amorphous InGaZnO4, Ga atom (bonded to 4 O; 3.74 Å from the defect) at an O vacancy (charge +2; the missing O was bonded to 3 In and 1 Ga; nearest metals In at 2.2 Å, Ga at 2.2 Å, In at 2.4 Å, In at 2.9 Å and Zn at 3.5 Å) | DFT-r2SCAN (remark: not checked against measurements; a learned potential made the glass; without the cell's charged background, about 0.2 eV higher per unit of positive charge; with the core hole its sign may differ) | initial-state Ga 1s core-level shift (CLS) from the mean Ga binding energy in the defect-free film -0.02 eV | initial-state Ga 1s core-level shift (CLS) from the same atom's binding energy in the pristine structure 0.06 eV
Ga2O3 (amorphous), Ga atom (bonded to 5 O; to 6 O without the defect; 2.14 Å from the defect) at an O vacancy (charge +2; the missing O was bonded to 3 Ga; nearest metals Ga at 2.1 Å, Ga at 2.1 Å, Ga at 2.3 Å, Ga at 2.7 Å and Ga at 3.1 Å) | DFT-r2SCAN (remark: not checked against measurements; a learned potential made the glass; without the cell's charged background, about 0.2 eV higher per unit of positive charge; with the core hole its sign may differ) | initial-state Ga 1s core-level shift (CLS) from the mean Ga binding energy in the defect-free film 0.15 eV | initial-state Ga 1s core-level shift (CLS) from the same atom's binding energy in the pristine structure 0.66 eV